First-principles data

| Compound | Method | Remark | Volumetric mass density [g cm⁻³] | Young's modulus [GPa] | Mean cationic coordination number ⟨CN⟩ | Average nearest-neighbor bond length [angstrom] | Energy of formation from the elements [eV per atom] |
|---|---|---|---|---|---|---|---|
| melt-quenched amorphous hafnium barium oxide (Ba/(Hf+Ba) = 0.21) | r2SCAN+rVV10 | a learned potential made the glass | 8.337 | 111 | 6.47 | 2.275 | -3.68 |
| melt-quenched amorphous ZnSnAlOx (Zn:Sn:Al = 60:32:8) | r2SCAN+rVV10 | a learned potential made the glass | 5.787 | 114 | 4.80 | 2.004 | -1.78 |
| melt-quenched amorphous LaHfZrOx (La:Hf:Zr = 39:33:28) | r2SCAN+rVV10 | a learned potential made the glass | 7.086 | 118 | 6.62 | 2.279 | -3.76 |
| melt-quenched amorphous aluminum yttrium oxide (Y/(Al+Y) = 0.34) | r2SCAN+rVV10 | a learned potential made the glass | 3.940 | 123 | 5.14 | 2.023 | -3.45 |